vacancy-ordered double perovskite rubidium hexabromostannate(IV)
functional: r²SCAN
computed E_g (direct): 1.679 eV

Ga3BAs4 [P-43m]
functional: GGA-PBE
signed birefringence (n_ε − n_ω): 0.000

2H-SiC [P63mc]
functional: WC
bulk modulus K: 218 GPa
observed: SiC (phase not stated): bulk modulus = 221 GPa

rock-salt rubidium chloride, (001) face, 19.6 Å film
functional: PBE0@PBE
IP: 7.46 eV

Ga4In7AlTe2Se10, 2D form
functional: HSE06
remark: doubtful: it includes the strain energy of another functional's geometry
mixing enthalpy ΔH_mix with respect to In4Ga2TeSe5 and Al4Ga2TeSe5 in the same 2D structure: -0.243 meV/atom

galena (lead sulphide) [Fm-3m], neutral sulfur-on-lead antisite (S_Pb), 32-atom cell
functional: GGA-PBEsol
mean outward displacement of first-shell atoms from the defect site: 0.019 Å
maximum host-atom displacement: 0.304 Å

SnIn [P63/mmc], (10-10) face, 8.0 Å film
functional: MACE-MPA-0 (machine-learned potential)
γ_surf: 0.28 J/m²

SnPbS2 [R-3m], (11-20) face, 4.2 Å film
functional: PET-OMAD-S (machine-learned potential)
γ_surf: 0.22 J/m²

Sn8Ge4PbSi3 [P3m1]
functional: r2SCAN+rVV10
remark: doubtful: it includes the strain energy of another functional's geometry
ΔE_mix vs. P3m1 Sn2GeSi and P3m1 Sn2GePb: -3.635 meV/atom

Al2CuCo [P4/mmm]
functional: GGA-PBEsol
C12: 102.0 GPa
C13: 138.4 GPa
C33: 182.8 GPa
C44: 125.6 GPa
largest atomic spin magnetic moment: 0.371 μB
VRH Poisson's ratio: 0.295

TiGeO4 [Cmmm]
functional: WC
remark: doubtful: it includes the strain energy of another functional's geometry
ΔE_f: -2.41 eV per atom

SnSi2CGe2 [P3m1]
functional: GGA-PBE
a: 3.810 Å
c-axis length: 19.18 Å

γ-brass Zn11Co2, neutral vacant cobalt site (Va_Co), 26-atom cell, Zn-rich
functional: GGA-PBEsol
energy of formation: 0.41 eV

Al2PSb [P3m1], (11-20) face, 12.3 Å film
functional: GGA-PBEsol
E_vac − E_CBM: 4.03 eV

HfSSe [P3m1], sheet, 3 layers
functional: vdW-DF-cx
remark: doubtful
E_vac − E_CBM: 4.97 eV

orthorhombic lithium gallium sulfide, (010) face, 7.9 Å film
functional: optB88-vdW
remark: doubtful: it includes the strain energy of another functional's geometry
γ_surf: 0.63 J/m²

GaInPSb [P3m1]
functional: GGA-PBEsol
density of states N(E) averaged over approximately E_F ± 0.4 eV: 0.173 states/eV per atom

Si2GeSn [R3m]
functional: HSE06
computed E_g (direct): 0.668 eV

gallium(III) arsenide (GaAs), slab model of the (110) surface, about 8 Å thick, with Sb for the outermost As
functional: GGA-PBEsol
E_vac − E_CBM: 3.98 eV

NiFe2Ru [P4/mmm]
functional: GGA-PBEsol
lowest ω_opt(Γ) (< 0 if imaginary): 171.9 cm^-1

Ga8Te3SeS4, sheet
functional: GLLB-SC
m_e*: 0.24 m_0

ReMgSr2O6 [Fm-3m], neutral vacant magnesium site (Va_Mg), 40-atom cell
functional: GGA-PBE
mean outward displacement of first-shell atoms from the defect site: 0.074 Å
maximum host-atom displacement: 0.090 Å

RuWO4 [Cmmm]
functional: PET-MAD-S 1.6 (machine-learned potential)
bulk modulus K: 234 GPa

MoWSi4 [P4/mmm], (110) face, 9.0 Å film
functional: GGA-PBEsol
E_vac − E_F: 4.38 eV

Ba4I5Cl3 [Pm]
functional: PET-OMAD-S (machine-learned potential)
bulk modulus K: 24 GPa

mitrofanovite Pt3Te4, neutral vacant platinum site (Va_Pt) (next to 6 Te), 28-atom cell, Te-rich
functional: GGA-PBE
energy of formation: 1.81 eV

dibarium nitride (Ba2N) [R-3m]
functional: GGA-PBEsol
remark: doubtful
ΔE_f: -0.53 eV per atom

rhombohedral aluminum trifluoride, (10-10) face, 4.3 Å film
functional: GGA-PBEsol
γ_surf: 0.63 J/m²

Ta4N5 [I4/m], (001) face, 8.5 Å film
functional: GGA-PBE
E_vac − E_F: 3.08 eV

TiHfPb2O6 [P4mm]
functional: HSE06
computed widest band gap in the vicinity of the Fermi level: 3.512 eV
computed HOMO-LUMO gap: 3.512 eV

gray tin (elemental tin)
functional: GFN1-xTB (tight binding)
longitudinal sound velocity v_l (polycrystalline): 3.791 km s⁻¹
speed of sound (shear waves, polycrystal): 1.753 km s⁻¹
Debye temperature Θ_D from the average sound velocity: 180.7 K
observed: Debye temperature = 210 K (gray); Sn (I41/amd): transverse speed of sound = 1.67 km/s (293 K, isotropic solid); Sn (phase not stated): longitudinal speed of sound = 3.32 km/s (plate (bulk) velocity)

iron monoboride (FeB) [Pnma]
functional: LDA (VWN)
net spin moment: 0.54 μB per atom
observed: saturation moment per atom = 0.56 μB (FeB type, bulk magnetic measurements)